Computed values

Calculations on reacted BuSH (split into C4H9S (on Mo) and H (on Mo)) on Mo(110)-(2×1)-O (θ = 1/2, 3-fold hollow sites) (adsorbed at an areal density of 0.89/nm²) with r2SCAN on r2SCAN+rVV10 geometries (remark: other products may be lower) yield a work function Φ of the adsorbate/substrate system of 4.36 eV. Calculations on intact adsorbed MeNH2 on bare Ru(0001) (coverage 0.99 per nm²) with r2SCAN on r2SCAN+rVV10 geometries yield a work function Φ of the adsorbate/substrate system of 4.10 eV. Calculations on reacted HBr (split into Br (on Ti) and H (on Ti)) on bare TiN(100) (coverage 0.86 per nm²) with r2SCAN on r2SCAN+rVV10 geometries (remark: other products may be lower) yield a work function Φ of the adsorbate/substrate system of 4.20 eV. With r2SCAN on r2SCAN+rVV10 geometries, we obtain for reacted HfCp2Me2 (split into C10H10Hf (on W) and 2 × CH3 (on W)) on clean W(110) (adsorbed at an areal density of 0.88/nm²) (remark: other products may be lower) a work function Φ of the adsorbate/substrate system of 3.39 eV. With r2SCAN on r2SCAN+rVV10 geometries, we obtain for reacted ZnMe2 (split into CH3Zn (on Ir) and CH3 (on Ir)) on bare Ir(111) (coverage 0.98 per nm²) (remark: other products may be lower) a work function Φ of the adsorbate/substrate system of 5.35 eV. Calculations on intact adsorbed MgCp2 on CoSi2(111) (bare, Si-Co-Si termination) (adsorbed at an areal density of 0.91/nm²) with r2SCAN on r2SCAN+rVV10 geometries (remark: partly dissociated, with a bond stretched by over 18%) yield a work function Φ of the adsorbate/substrate system of 3.77 eV. With r2SCAN on r2SCAN+rVV10 geometries, we obtain for reacted MoOCl4 (split into Cl3MoO (on Al and Ni) and Cl (on Al and Ni)) on bare, unpassivated (110) NiAl (adsorbed at an areal density of 1.08/nm²) (remark: other products may be lower) a work function Φ of the adsorbate/substrate system of 4.86 eV. Calculations on intact adsorbed PCl3 on bare, unpassivated (110) RuAl (adsorbed at an areal density of 1.00/nm²) with r2SCAN on r2SCAN+rVV10 geometries (remark: at best metastable, as a reacted form is lower) yield a work function Φ of the adsorbate/substrate system of 4.93 eV. Calculations on reacted Si(nPr)Cl3 (split into C3H7Cl2Si (on Cu) and Cl (on Cu)) on bare Cu(111) (coverage 1.14 per nm²) with r2SCAN on r2SCAN+rVV10 geometries (remark: other products may be lower) yield a work function Φ of the adsorbate/substrate system of 4.64 eV. Calculations on reacted BuSH (split into C4H9S (on Rh) and H (on Rh)) on clean Rh(111) (adsorbed at an areal density of 1.01/nm²) with r2SCAN on r2SCAN+rVV10 geometries (remark: other products may be lower) yield a work function Φ of the adsorbate/substrate system of 4.09 eV. With r2SCAN on r2SCAN+rVV10 geometries, we obtain for intact adsorbed pyrrole on bare (001) surface of C54-TiSi2 (adsorbed at an areal density of 0.64/nm²) (remark: the thin slab distorts; the surface is metastable, as it has a lower form) a work function Φ of the adsorbate/substrate system of 3.43 eV. With r2SCAN on r2SCAN+rVV10 geometries, we obtain for reacted N2O (split into N2 (on Co) and O (on Co)) on clean Co(0001) (adsorbed at an areal density of 1.19/nm²) (remark: other products may be lower) a work function Φ of the adsorbate/substrate system of 5.15 eV.